First-principles data

| Formula | Space group | System | Functional | Result |
|---|---|---|---|---|
| monoclinic HgZn2CdS4 | Pm, No. 6 | - | WC | highest zone-centre vibration of the computed cell 347.5 cm⁻¹; energy of mixing from HgZn3S4 and HgCd3S4 in the Amm2 structure 16.11 meV/atom |
| orthorhombic La2CuAuIn6 | Amm2, No. 38 | - | PET-OMAD-S (machine-learned potential) | highest zone-centre vibration of the computed cell 218.4 cm⁻¹; energy of mixing from LaCuIn3 and LaAuIn3 in the I4mm structure 1.473 meV/atom |
| orthorhombic Cs2GeF2BrCl3 | Fmm2, No. 42 | - | PET-MAD-S 1.6 (machine-learned potential) | highest zone-centre vibration of the computed cell 575.9 cm⁻¹ |
| orthorhombic YLuInSc3Pd6 | Imm2, No. 44 | - | PET-MAD-S 1.6 (machine-learned potential) | highest zone-centre vibration of the computed cell 221.4 cm⁻¹; energy of mixing from YLu2Sc3Pd6 and YIn2Sc3Pd6 in the Immm structure -0.767 meV/atom |
| cubic Cu3NiSe4 | P-43m, No. 215 | - | GGA-PBEsol | highest zone-centre vibration of the computed cell 235.3 cm⁻¹; Poisson's ratio (Hill average) 0.301; longitudinal speed of sound in a polycrystal 2.752 km/s; transverse speed of sound in a polycrystal 1.468 km/s; elastic Debye temperature 183.0 K |
| orthorhombic W2TiHf2N5 | Imm2, No. 44 | - | SevenNet-0 (machine-learned potential) | highest zone-centre vibration of the computed cell 548.5 cm⁻¹ |
| monoclinic Ge5Se3S3 | Cm, No. 8 | - | PET-OMat-S (machine-learned potential) | highest zone-centre vibration of the computed cell 271.1 cm⁻¹; energy of mixing from Ge5Se6 and Ge5S6 in the C2/m structure 0.097 meV/atom |
| HfS3 | - | 2D form | SevenNet-l3i5 (machine-learned potential) | highest zone-centre vibration of the computed cell 485.2 cm⁻¹ |
| rhombohedral ordered Fe2Se1.5S1.5 | R32, No. 155 | - | SevenNet-0 (machine-learned potential) | highest zone-centre vibration of the computed cell 308.4 cm⁻¹ |
| SrZnO2 | Cmcm | - | SevenNet-0 (machine-learned potential) | highest zone-centre vibration of the computed cell 600.0 cm⁻¹ |
| half-Heusler HfNiSi | - | - | GGA-PBEsol | highest zone-centre vibration of the computed cell 347.5 cm⁻¹ |
| orthorhombic ordered RhAl1.5In1.5 | Pmc21, No. 26 | - | PET-OMat-S (machine-learned potential) | highest zone-centre vibration of the computed cell 327.5 cm⁻¹; energy of mixing from RhIn3 and RhAl3 in the Pnma structure 68.80 meV/atom |
| tetragonal Sr4LiHgPd8Sb6 | I-42m, No. 121 | - | PET-OMAD-S (machine-learned potential) | highest zone-centre vibration of the computed cell 319.2 cm⁻¹; energy of mixing from Sr2LiPd4Sb3 and Sr2HgPd4Sb3 in the P-4m2 structure 1.325 meV/atom |
| orthorhombic TeSeO4 | C2221, No. 20 | - | MACE-MPA-0 (machine-learned potential) | highest zone-centre vibration of the computed cell 741.6 cm⁻¹ |
| Rb6Te5Se | P31m | - | GGA-PBEsol | highest zone-centre vibration of the computed cell 201.9 cm⁻¹ |
| monoclinic Ga2Al6N4Sb3As | Cm, No. 8 | - | PET-OMat-S (machine-learned potential) | highest zone-centre vibration of the computed cell 728.7 cm⁻¹ |
| rhombohedral Au6In5Bi | R32, No. 155 | - | PET-OMat-S (machine-learned potential) | highest zone-centre vibration of the computed cell 141.1 cm⁻¹; energy of mixing from AuBi and AuIn in the P63/mmc structure -4.345 meV/atom |
| tetragonal Sc4Sb4SeS3 | I4mm, No. 107 | - | PET-OMAD-S (machine-learned potential) | highest zone-centre vibration of the computed cell 280.2 cm⁻¹ |
| rhombohedral TiCu3Ni2 | R3m, No. 160 | - | EAM (force field) | highest zone-centre vibration of the computed cell 412.6 cm⁻¹; energy of mixing from TiCu5 and TiNi5 in the F-43m structure 34.77 meV/atom |
| BaPbTa15O32 | R3 | - | MACE-MPA-0 (machine-learned potential) | highest zone-centre vibration of the computed cell 859.8 cm⁻¹ |
| monoclinic Ca2Mg10AlIn2Ga | C2, No. 5 | - | GGA-PBEsol | highest zone-centre vibration of the computed cell 281.5 cm⁻¹ |
| Ba4Ru4As3P | I4mm | - | PET-OMat-S (machine-learned potential) | highest zone-centre vibration of the computed cell 347.0 cm⁻¹; energy of mixing from BaRuP and BaRuAs in the P4/nmm structure 2.190 meV/atom |
| Sn3PbSSeTe2 | I4mm | - | PET-OMat-S (machine-learned potential) | highest zone-centre vibration of the computed cell 188.7 cm⁻¹ |
| orthorhombic Cs2AgAuCl2F4 | Fmmm, No. 69 | - | GGA-PBEsol | highest zone-centre vibration of the computed cell 510.3 cm⁻¹ |
| orthorhombic Fe6Co6NiPt | Amm2, No. 38 | - | SevenNet-0 (machine-learned potential) | highest zone-centre vibration of the computed cell 255.2 cm⁻¹ |
| monoclinic Ta3VS10 | Pm, No. 6 | - | rVV10 | highest zone-centre vibration of the computed cell 589.2 cm⁻¹ |
| monoclinic KNaPuCl6 | Cm, No. 8 | - | PET-OMat-S (machine-learned potential) | highest zone-centre vibration of the computed cell 281.3 cm⁻¹ |
| Ag3AsSe4 | Pmn21 | - | GGA-PBEsol | highest zone-centre vibration of the computed cell 261.5 cm⁻¹ |
| La2Si2O7 | C2/m | - | GGA-PBEsol | highest zone-centre vibration of the computed cell 1011 cm⁻¹ |
| tetragonal Sr2HfZrO6 | I4/m, No. 87 | - | GGA-PBEsol | highest zone-centre vibration of the computed cell 813.1 cm⁻¹ |
| tetragonal AgAuInBSe4 | I-4, No. 82 | - | PET-OMat-S (machine-learned potential) | highest zone-centre vibration of the computed cell 512.0 cm⁻¹ |
| Cs2InBr4Cl | I4mm | - | PET-OMat-S+D3(BJ) (machine-learned potential) | highest zone-centre vibration of the computed cell 294.3 cm⁻¹; energy of mixing from Cs2InCl5 and Cs2InBr5 in the I4mm structure -0.444 meV/atom |